DFT results

Cu5 Mo1 (P4/mmm); HSE; calculated band gap: 0.00 eV